First-principles data

With HSE06 hybrid DFT, we obtain for PbSi3CGe3 in No. 25 (ε_biax = +3.6% in the (100) plane) a lowest optical-branch frequency at the BZ center (negative for an imaginary mode) of 80.18 cm⁻¹.
Calculations on ZrPtNi4 in F-43m (at 5 GPa) with GGA-PBEsol yield a lowest optical-branch frequency at the BZ center (negative for an imaginary mode) of 128.8 cm⁻¹.
Calculations on Li2InAlSeS3 in No. 1 (ε_biax = +0.8% in the (001) plane) with r2SCAN meta-GGA yield a lowest optical-branch frequency at the BZ center (negative for an imaginary mode) of 90.45 cm⁻¹.
Calculations on Ta2Li in No. 11 with r2SCAN meta-GGA yield a lowest optical-branch frequency at the BZ center (negative for an imaginary mode) of 54.37 cm⁻¹.
Calculations on cobalt distannide in No. 140 with r2SCAN meta-GGA yield a lowest optical-branch frequency at the BZ center (negative for an imaginary mode) of 98.63 cm⁻¹.
With PET-MAD-S 1.6 (machine-learned potential), we obtain for BaPdInGa in No. 160 a lowest optical-branch frequency at the BZ center (negative for an imaginary mode) of 72.38 cm⁻¹.
With r2SCAN+D4, we obtain for BaSrCu2S2F2 in No. 99 (+2.4% [110]/[001] shear strain) a lowest optical-branch frequency at the BZ center (negative for an imaginary mode) of 60.33 cm⁻¹, a mean electronic dielectric constant ε∞ of 5.022 and a n_avg (long-wavelength limit, mean over directions) of 2.241.
With HSE06 hybrid DFT, we obtain for InAlGa2Sb4 in No. 38 a lowest optical-branch frequency at the BZ center (negative for an imaginary mode) of 38.92 cm⁻¹.
Calculations on BeCd4SSe4 in No. 44 with PET-OMAD-S (machine-learned potential) yield a lowest optical-branch frequency at the BZ center (negative for an imaginary mode) of 32.54 cm⁻¹, an average lattice thermal conductivity at 300 K of 3.864 W/m-K and an average lattice thermal conductivity of the isotopically pure crystal at 300 K of 3.929 W/m-K.
Calculations on NiMn in No. 166 with GGA-PBEsol yield a lowest optical-branch frequency at the BZ center (negative for an imaginary mode) of 116.8 cm⁻¹.
With GGA-PBEsol, we obtain for ZrPt2 in I4/mmm a lowest optical-branch frequency at the BZ center (negative for an imaginary mode) of 87.14 cm⁻¹.
With r2SCAN meta-GGA, we obtain for BeAg2SnTe4 in No. 121 (+0.75% [100]/[001] shear strain) a lowest optical-branch frequency at the BZ center (negative for an imaginary mode) of 37.97 cm⁻¹.